First-principles data

## gaseous WFCl4, name: tetrachlorofluorotungsten
ωB97M-V//ωB97X-D3(BJ) results
W 5d contribution to the orbital from which the electron is removed in vertical ionisation: 60 %
Cl 3p contribution to the orbital from which the electron is removed in vertical ionisation: 38 %
root-mean-square radius of the orbital emptied on vertical ionisation: 1.8 Å

## gaseous WI5, name: tungsten pentaiodide
ωB97M-V//ωB97X-D3(BJ) results
W 5d contribution to the orbital from which the electron is removed in vertical ionisation: 66 %
I 5p contribution to the orbital from which the electron is removed in vertical ionisation: 32 %
root-mean-square radius of the orbital emptied on vertical ionisation: 1.9 Å

## gaseous WO2Me, name: methyldioxotungsten
ωB97M-V//ωB97X-D3(BJ) results
W 5d contribution to the orbital from which the electron is removed in vertical ionisation: 55 %
W 6s contribution to the orbital from which the electron is removed in vertical ionisation: 24 %
O 2p contribution to the orbital from which the electron is removed in vertical ionisation: 14 %
proportion of the orbital vacated on vertical ionisation lying outside the occupied shells of the free atoms: 6 %
root-mean-square radius of the orbital emptied on vertical ionisation: 1.4 Å

## gaseous WCl3(NH2), name: amidotrichlorotungsten
ωB97M-V//ωB97X-D3(BJ) results
W 5d contribution to the orbital from which the electron is removed in vertical ionisation: 62 %
Cl 3p contribution to the orbital from which the electron is removed in vertical ionisation: 28 %
N 2p contribution to the orbital from which the electron is removed in vertical ionisation: 6 %
root-mean-square radius of the orbital emptied on vertical ionisation: 1.7 Å

## gaseous WHF3, name: trifluorohydridotungsten
ωB97M-V//ωB97X-D3(BJ) results
W 5d contribution to the orbital from which the electron is removed in vertical ionisation: 80 %
F 2p contribution to the orbital from which the electron is removed in vertical ionisation: 17 %
root-mean-square radius of the orbital emptied on vertical ionisation: 1.3 Å

## gaseous WO2(OMe), name: methoxodioxotungsten
ωB97M-V//ωB97X-D3(BJ) results
W 5d contribution to the orbital from which the electron is removed in vertical ionisation: 53 %
W 6s contribution to the orbital from which the electron is removed in vertical ionisation: 30 %
O 2p contribution to the orbital from which the electron is removed in vertical ionisation: 12 %
proportion of the orbital vacated on vertical ionisation lying outside the occupied shells of the free atoms: 5 %
root-mean-square radius of the orbital emptied on vertical ionisation: 1.4 Å

## gaseous WCl3Br, name: bromotrichlorotungsten
ωB97M-V//ωB97X-D3(BJ) results
W 5d contribution to the orbital from which the electron is removed in vertical ionisation: 62 %
Cl 3p contribution to the orbital from which the electron is removed in vertical ionisation: 25 %
Br 4p contribution to the orbital from which the electron is removed in vertical ionisation: 10 %
root-mean-square radius of the orbital emptied on vertical ionisation: 1.8 Å

## gaseous W(PF3)3, name: tris(trifluorophosphine)tungsten
ωB97M-V//ωB97X-D3(BJ) results
W 5d contribution to the orbital from which the electron is removed in vertical ionisation: 75 %
P 3p contribution to the orbital from which the electron is removed in vertical ionisation: 11 %
F 2p contribution to the orbital from which the electron is removed in vertical ionisation: 8 %
proportion of the orbital vacated on vertical ionisation lying outside the occupied shells of the free atoms: 4 %
root-mean-square radius of the orbital emptied on vertical ionisation: 1.6 Å